SnGeTe2 (space group Cm) (-0.5% biaxial strain in the (100) plane) was studied in PET-OMAD-S (machine-learned potential), where its energy relative to the unstrained cell equals 0.426 meV/atom and its mean in-plane stress, positive in tension equals -0.245 GPa.
TiNb2N3 (space group P-3m1, no. 164) was studied in PET-OMat-S (machine-learned potential) (remark: without LO-TO splitting), where its highest zone-center phonon frequency equals 544 cm⁻¹.